Simulation summary

| compound | case | method | remark | E(+1/0) − E_V in terms of the 4H-SiC valence band edge [eV] | E(0/-1) − E_V in terms of the 4H-SiC valence band edge [eV] |
|---|---|---|---|---|---|
| C3≡Si• dangling bond near the SiO2/4H-SiC(1-100) interface | 0.4 Å deep in the 4H-SiC, measured from interface 2 | HISS | one site in one model; a nearby site is lower; a lower state of another sort isn't counted; the same calculation in HSE06 failed its lab check | 2.75 | 3.38 |